Calculated properties

crystal  system  theory  remark  result
uncovered MgO (100) crystal face  etch step *OH + *OH → *O + H2O(g) (H2O forming from OH and a neighbouring OH; once the site has reacted with 2 HCl), cell area 1.41 nm²  rev-vdW-DF2//r2SCAN+rVV10  not checked against measurements; the initial surface may have a lower form  reaction energy ΔE with the products at infinite separation 1.57 eV; reaction energy (to the adsorbed products, before desorption) 1.62 eV
bare Ru(0001)  reaction Hf(MeCp)2Me(OMe) → Hf(MeCp)2(OMe)* + Me* (Hf(MeCp)2Me(OMe) = methoxo(methyl)bis(methylcyclopentadienyl)hafnium) at a full inhibitor layer of butanethiol (bound by BuSH → C4H9S* + ½ H2; 5.7 per nm²), less one molecule per cell,, 1.57 nm² cell  optB88-vdW//r2SCAN+rVV10  not checked against measurements; a product has no bond to the surface, and might desorb  reaction energy with the products still adsorbed, referenced to the separated reactants 0.24 eV
CH₃CH₂NHCH₃_ad → CH₃CHNHCH₃_ad + H_ad on δ-Ni₂Si (100) (Ni-terminated, axes b < a < c)  -  RPBE//rev-vdW-DF2  not checked against measurements  ΔE of reaction with adsorbates at infinite separation 0.64 eV
a-SiO₂ slab with 4.1 surface OH per nm²  reaction O-H* + Ru(EtCp)2 → O-Ru(EtCp)* + EtCpH (Ru(EtCp)2 = bis(ethylcyclopentadienyl)ruthenium) at a full inhibitor layer of pivalic acid (bound by tBuCOOH + OH* → C5H9O2* + H2O; 2.8 per nm²), less one molecule per cell,, surface cell area 1.45 nm²  ωB97M-V//r2SCAN+rVV10  not checked against measurements; one patch of a glass that a learned potential made; the slab has a lower form  reaction energy with the products still adsorbed, referenced to the separated reactants 0.56 eV
reaction Si(CH3)(N(C(CH3)(NCH(CH3)2))(CH(CH3)2))* → SiN(C(CH3)(NCH(CH3)2))(CH(CH3)2)* + CH3* on Cu(111)  -  optB88-vdW//rev-vdW-DF2  not checked against measurements  ΔE of reaction with adsorbates at infinite separation 0.77 eV
bare Mo(110)  reaction [C2H5O]* + Mo(NtBu)2(NMe2)2 → NMe2* + [C2H5O]Mo(NtBu)2(NMe2) (Mo(NtBu)2(NMe2)2 = bis(tert-butylimido)bis(dimethylamido)molybdenum) at a full inhibitor layer of ethanol (bound by EtOH → C2H5O* + ½ H2; 5.9 per nm²), 1.54 nm² cell  r2SCAN+rVV10  not checked against measurements; the separated products may be too high  energy of the separated products relative to the separated reactants 1.18 eV
cleavage of iodine from surface-bound AlI₄, with AlI₃ and I both staying adsorbed, on θ-CuAl₂(001) terminated by aluminum  -  r2SCAN+rVV10//rev-vdW-DF2  this method puts whole depositions too far uphill; an adsorbate has partly split  ΔE of reaction with adsorbates at infinite separation -0.32 eV
AlBrCl₃* → AlCl₃* + Br* step on the Al-terminated γ-TiAl(110) slab  -  r2SCAN+rVV10//rev-vdW-DF2  this method puts whole depositions too far uphill; the slab's lower magnetic state isn't used  ΔE of reaction with adsorbates at infinite separation -0.35 eV
cyclo[CCCH₂CH₂CCHCH₂CH]* + O* → cyclo[CCCH₂CH₂CCCH₂CH]* + OH* on Rh(211)  -  RPBE//rev-vdW-DF2  not checked against measurements  ΔE of reaction with adsorbates at infinite separation -0.55 eV
loss of one H atom from adsorbed CH₃CHCH₂ to the Hf/N-terminated HfN(100) surface, leaving CH₃CHCH* and H*  -  RPBE//rev-vdW-DF2  not checked against measurements; the program warned about an electronic state  ΔE of reaction with adsorbates at infinite separation 0.06 eV
amorphous Si3N4 with 4.3 NH2 and 4.3 NH per nm²  reaction [C5H7O2]* + MoCp2H2 → H* + [C5H7O2]MoH(C5H5)2 (MoCp2H2 = bis(cyclopentadienyl)dihydridomolybdenum) at a full inhibitor layer of acetylacetone (enol) (bound by Hacac + NH2* → C5H7O2* + NH3; 3.4 per nm²), less one molecule per cell,, 1.16 nm² cell  r2SCAN+rVV10  not checked against measurements; its edge-sharing tetrahedra may be unusually reactive; one patch of a glass that a learned potential made; the separated products may be too high; the slab has a lower form  energy of the separated products relative to the separated reactants 1.46 eV
CH₂C(O)CHCC* dissociation into CH₂CCHCC* + O* on ScSi(010) (Sc/Si termination, c < a < b setting)  -  rev-vdW-DF2  not checked against measurements; the program warned about an electronic state  ΔE of reaction with adsorbates at infinite separation 0.00 eV
surface reaction SiH₂Cl_ads → SiHCl_ads + H_ads on NiSi(010) terminated by both Ni and Si atoms (axis convention b < a < c)  -  rev-vdW-DF2  not checked against measurements  ΔE of reaction with adsorbates at infinite separation -0.67 eV
a-TiO₂ slab with 4.1 surface OH per nm²  reaction Hf(MeCp)2Me2 → Hf(MeCp)2Me* + Me* (Hf(MeCp)2Me2 = dimethylbis(methylcyclopentadienyl)hafnium), surface cell area 1.46 nm²  optB88-vdW//r2SCAN+rVV10  not checked against measurements; one patch of a glass that a learned potential made; the path runs on past a lower product  reaction energy with the products still adsorbed, referenced to the separated reactants -1.22 eV
the reaction CCHCHCHCCHC* → CHCCHCHCHC* + C* on Ir(111)  -  RPBE//rev-vdW-DF2  not checked against measurements  ΔE of reaction with adsorbates at infinite separation 0.12 eV
otherwise H-terminated Si(001)-(2×1) with rebonded SB steps  reaction SnCl4(g) → SnCl3* + Cl* (dissociative adsorption) at the two atoms of the upper terrace's last dimer (bare Si and bare Si), 4.73 nm² supercell  rev-vdW-DF2//r2SCAN+rVV10  not checked against measurements; a bare dimer is flat rather than buckled in some state  overall reaction energy, from the separated reactants to the product -3.03 eV
H atom transfer from adsorbed CH₃C(CH₂)NCCH₃ to the Si-terminated CoSi₂(111) surface, leaving CH₃C(CH)NCCH₃*  -  optB88-vdW//rev-vdW-DF2  not checked against measurements  ΔE of reaction with adsorbates at infinite separation -0.10 eV
loss of one H atom from adsorbed CH₃N(CH₃)CH₂C to the Al/Ni-terminated NiAl(110) surface, leaving CH₃N(CH₃)CHC* and H*  -  rev-vdW-DF2  not checked against measurements  ΔE of reaction with adsorbates at infinite separation 0.02 eV
Ge(100)-(2×1):H with one H per dimer atom  etch step (*Ge)2GeF2 + F2(g) → (*Ge)GeF3 + *GeF (F2 breaking the Ge-Ge back bond; once the site has reacted with 1 HF), cell area 1.28 nm²  RPBE//r2SCAN+rVV10  not checked against measurements  energy of the product state with respect to the non-interacting reactants -5.18 eV; ΔEr for the best of the sites examined (separated reactants to product) -5.41 eV
*SiF₃CH₃ → *SiF₂CH₃ + *F on t-MoSi₂(112) (tetragonal phase, Si-terminated)  -  RPBE//rev-vdW-DF2  not checked against measurements  ΔE of reaction with adsorbates at infinite separation -0.73 eV
a-HfO₂ slab with 6.7 surface OH per nm²  reaction O-H* + Ru(EtCp)2 → O-Ru(EtCp)* + EtCpH (Ru(EtCp)2 = bis(ethylcyclopentadienyl)ruthenium) at a full inhibitor layer of aniline (bound by aniline + OH* → C6H6N* + H2O; 4.2 per nm²), less one molecule per cell,, surface cell area 1.19 nm²  HSE06-D3(BJ)//r2SCAN+rVV10  not checked against measurements; one patch of a glass that a learned potential made  reaction energy with the products still adsorbed, referenced to the separated reactants 0.94 eV; energy of the separated products relative to the separated reactants 1.62 eV
SiI₂CH₃* → CH₃* + SiI₂* on the Si-terminated ZrSi₂(021) surface (c < a < b)  -  optB88-vdW//rev-vdW-DF2  not checked against measurements  ΔE of reaction with adsorbates at infinite separation -0.23 eV
reaction SiF* + H* → HF* + Si* on Si/Ti-terminated C54-TiSi2(131) (axes a < b < c)  -  rev-vdW-DF2  not checked against measurements  ΔE of reaction with adsorbates at infinite separation 0.55 eV
bond scission step MoNF₄* → MoF₄* + N* on the Mo/N-terminated (001) facet of β-Mo₂N  -  rev-vdW-DF2  this method puts whole depositions too far uphill  ΔE of reaction with adsorbates at infinite separation -0.37 eV